crystal; symmetry; case; method; remark; result
orthorhombic GeS2; Fdd2; F on S's site, site 16b at 0.09 0.27 0.41; r2SCAN+rVV10 with HSE06 band edges; -; "no. of unpaired electrons for defect charge +1 0.00; no. of unpaired electrons for defect charge 0 1; no. of unpaired electrons for defect charge -1 0.00"
Al1 Pd2 Sb1 Ti2; I-42d; v_Pd; r2SCAN with HSE06 band edges; further charges may be stable; "no. of unpaired electrons for defect charge +1 1; no. of unpaired electrons for defect charge 0 0.00"
Bi1 Cu1 O8 W2; P-1; N_O, 2i position, fractional coordinates 0.46, 0.3, 0.52; r2SCAN with HSE06 band edges; further charges may be stable; "no. of unpaired electrons for defect charge 0 1; no. of unpaired electrons for defect charge -1 0.00"
tetragonal SiS2; -; Al_Si; r2SCAN with HSE06 band edges; further charges may be stable; "no. of unpaired electrons for defect charge 0 1; no. of unpaired electrons for defect charge -1 0.00"
H1 In1 O4 Se1; P-1; v_H, 2i position, fractional coordinates 0.16, 0.24, 0.39; r2SCAN with HSE06 band edges; -; "no. of unpaired electrons for defect charge +2 1; no. of unpaired electrons for defect charge +1 0.00; no. of unpaired electrons for defect charge 0 1; no. of unpaired electrons for defect charge -1 0.00"
Al3 Cs2 F12 Li1; R-3m; v_F, 18h position, fractional coordinates 0.14, 0.86, 0.93; r2SCAN with HSE06 band edges; -; "no. of unpaired electrons for defect charge +1 0.00; no. of unpaired electrons for defect charge 0 1; no. of unpaired electrons for defect charge -1 0.00"
Ag1 Ba1 F1 S1; P4/nmm; Sr_Ag; r2SCAN with HSE06 band edges; further charges may be stable; "no. of unpaired electrons for defect charge +1 0.00; no. of unpaired electrons for defect charge 0 1"
Cu2ZnSnSeS3; P1; N on Se's site; r2SCAN with HSE06 band edges; further charges may be stable; "no. of unpaired electrons for defect charge 0 1; no. of unpaired electrons for defect charge -1 0.00"
Be2 N2 Sr1; I4/mcm; C_N; r2SCAN with HSE06 band edges; -; "no. of unpaired electrons for defect charge +1 2; no. of unpaired electrons for defect charge 0 1; no. of unpaired electrons for defect charge -1 0.00"
BiSnSbO6; P-31c; Bi vacancy; r2SCAN with HSE06 band edges; -; "no. of unpaired electrons for defect charge -2 1; no. of unpaired electrons for defect charge -3 0.00"
Ruddlesden-Popper Ba2ZrS4; -; Al_Zr; r2SCAN+rVV10 with HSE06 band edges; The perfect crystal gains by a distortion that a defect or a carrier set off in another calculation, so it is probably unstable at 0 K, and these numbers are for the undistorted form; "no. of unpaired electrons for defect charge +1 2; no. of unpaired electrons for defect charge 0 1; no. of unpaired electrons for defect charge -1 0.00"
zinc-blende GaAs; F-43m; Cr on Ga's site; r2SCAN with HSE06 band edges; -; "no. of unpaired electrons for defect charge +1 2; no. of unpaired electrons for defect charge 0 3; no. of unpaired electrons for defect charge -1 4"
Ba2Mg3F10; C2/m; interstitial F; r2SCAN with HSE06 band edges; -; "no. of unpaired electrons for defect charge +1 0.00; no. of unpaired electrons for defect charge 0 1; no. of unpaired electrons for defect charge -1 0.00"
S3 Sc2; P-1; Al_Sc, 2i position, fractional coordinates 0.33, 0.84, 0.48; r2SCAN with HSE06 band edges; -; "no. of unpaired electrons for defect charge +1 1; no. of unpaired electrons for defect charge 0 0.00"
wurtzite AlN; P63mc; Mg on Al's site; r2SCAN with HSE06 band edges; further charges may be stable; "no. of unpaired electrons for defect charge 0 1; no. of unpaired electrons for defect charge -1 0.00"
BaSi6ON8; Imm2; Si vacancy, site 4d at 0 0.34 0.46; r2SCAN with HSE06 band edges; -; "no. of unpaired electrons for defect charge -3 1; no. of unpaired electrons for defect charge -4 0.00"
O6 Se2 Sn1; P2_1/c; Cl_O, Wyckoff 4e, x = 0.08, y = 0.06, z = 0.74; r2SCAN with HSE06 band edges; -; "no. of unpaired electrons for defect charge +1 0.00; no. of unpaired electrons for defect charge 0 1; no. of unpaired electrons for defect charge -1 0.00"
Lu2 O6 W1; P2/c; Cl_O, Wyckoff site 4g, x = 0.35, y = 0.03, z = 0.07; r2SCAN with HSE06 band edges; -; "no. of unpaired electrons for defect charge +1 0.00; no. of unpaired electrons for defect charge 0 1"
BaSrAg2Te2F2; P4mm; Ni on Ag's site; r2SCAN with HSE06 band edges; -; "no. of unpaired electrons for defect charge +1 2; no. of unpaired electrons for defect charge 0 1; no. of unpaired electrons for defect charge -1 0.00"
Ba2ScSbO6; Fm-3m; Sc vacancy; r2SCAN with HSE06 band edges; further charges may be stable; "no. of unpaired electrons for defect charge +3 0.00; no. of unpaired electrons for defect charge +2 1; no. of unpaired electrons for defect charge +1 2; no. of unpaired electrons for defect charge -2 1; no. of unpaired electrons for defect charge -3 0.00"
BaSr2F6; I4/mmm; S on F's site, site 4d at 0 0.5 0.25; r2SCAN with HSE06 band edges; further charges may be stable; "no. of unpaired electrons for defect charge +3 0.00; no. of unpaired electrons for defect charge +2 1; no. of unpaired electrons for defect charge +1 0.00; no. of unpaired electrons for defect charge 0 1; no. of unpaired electrons for defect charge -1 0.00"
Ca1 O4 Sc2; Fd-3m; F_O; r2SCAN with HSE06 band edges; further charges may be stable; "no. of unpaired electrons for defect charge +1 0.00; no. of unpaired electrons for defect charge 0 1"
Cd1 Mg1 Se4 Zn2; I-42m; v_Cd; r2SCAN+rVV10 with HSE06 band edges; further charges may be stable; "no. of unpaired electrons for defect charge +2 0.00; no. of unpaired electrons for defect charge -1 1; no. of unpaired electrons for defect charge -2 0.00"
Ba3 O9 Te2; P6_3/mmc; La_Ba, 2c position, (x, y, z) = (1/3, 2/3, 0.25); r2SCAN with HSE06 band edges; -; "no. of unpaired electrons for defect charge +1 0.00; no. of unpaired electrons for defect charge 0 1; no. of unpaired electrons for defect charge -1 0.00"
β-Lu2Si2O7; -; O_i; r2SCAN with HSE06 band edges; further charges may be stable; "no. of unpaired electrons for defect charge +2 0.00; no. of unpaired electrons for defect charge +1 1; no. of unpaired electrons for defect charge 0 0.00; no. of unpaired electrons for defect charge -2 0.00"
vysotskite (PdS); P42/m; N on S's site; r2SCAN with HSE06 band edges; -; "no. of unpaired electrons for defect charge 0 1; no. of unpaired electrons for defect charge -1 0.00"
Na2 O5 Te2; C2/c; v_Te, on the 8f position with (x, y, z) = (0.06, 0.5, 0.18); r2SCAN with HSE06 band edges; -; "no. of unpaired electrons for defect charge +1 1; no. of unpaired electrons for defect charge 0 0.00; no. of unpaired electrons for defect charge -2 0.00; no. of unpaired electrons for defect charge -3 1; no. of unpaired electrons for defect charge -4 0.00"
Bi2MgO4; C2/m; Bi vacancy; r2SCAN with HSE06 band edges; -; no. of unpaired electrons for defect charge -3 0.00
O7 S1 Te2; Pmn2_1; C_O, Wyckoff site 2a, x = 0, y = 0.36, z = 0.22; r2SCAN+rVV10 with HSE06 band edges; The perfect crystal gains by a distortion that a defect or a carrier set off in another calculation, so it is probably unstable at 0 K, and these numbers are for the undistorted form; "no. of unpaired electrons for defect charge +2 0.00; no. of unpaired electrons for defect charge +1 1; no. of unpaired electrons for defect charge 0 0.00; no. of unpaired electrons for defect charge -1 1; no. of unpaired electrons for defect charge -2 0.00"
SrBi2O6; P-31m; Sr on Bi's site; r2SCAN with HSE06 band edges; further charges may be stable; "no. of unpaired electrons for defect charge +3 0.00; no. of unpaired electrons for defect charge +2 1; no. of unpaired electrons for defect charge +1 0.00; no. of unpaired electrons for defect charge -2 1; no. of unpaired electrons for defect charge -3 0.00"
tetragonal LaOF; -; Hf_La; r2SCAN with HSE06 band edges; -; "no. of unpaired electrons for defect charge +1 0.00; no. of unpaired electrons for defect charge 0 1; no. of unpaired electrons for defect charge -1 0.00"
F3 In1; R-3c; Zn_In; r2SCAN with HSE06 band edges; further charges may be stable; "no. of unpaired electrons for defect charge 0 1; no. of unpaired electrons for defect charge -1 0.00"